| Crystal | Space group | System | Functional | E$_{vac}$ − E$_{F}$ [eV] |
|---|---|---|---|---|
| Mo$_{5}$Ge$_{3}$ | I4/mcm, No. 140 | (112) facet | DFT (r2SCAN) | 4.17 |
| BiPtSe | P2$_{1}$3, No. 198 | (210) facet | r²SCAN+rVV10 | 4.51 |
| Mg6Ir | Cmcm | (100) surface | DFT (r2SCAN) | 3.40 |
| Fe$_{2}$Co$_{3}$Al | P$\bar{3}$m1, No. 164 | (10$\bar{1}$2) facet | DFT (r2SCAN) | 4.82 |
| P$_{8}$Te$_{3}$ | R$\bar{3}$m, No. 166 | (01$\bar{1}$8) facet | r²SCAN+D4 | 4.69 |
| La$_{3}$ZnO | Cmcm, No. 63 | (150) facet | DFT (r2SCAN) | 2.73 |
| CaRhAs$_{2}$ | Pnma, No. 62 | (410) facet | r²SCAN+rVV10 | 4.21 |
| Y$_{2}$CoIn$_{8}$ | P4/mmm, No. 123 | (103) facet | DFT (r2SCAN) | 3.88 |
| anti-ThCr2Si2-type Er2BiO2 | I4/mmm | (001) surface | DFT (r2SCAN) | 5.35 |
| Fe5DyB2 | Immm, orthorhombic | (010) surface | DFT (r2SCAN) | 3.56 |
| V$_{5}$C$_{2}$ | C2/m, No. 12 | (010) facet | DFT (r2SCAN) | 3.56 |
| MgZr3Zn4 | I4/mmm | (114) surface | DFT (r2SCAN) | 4.27 |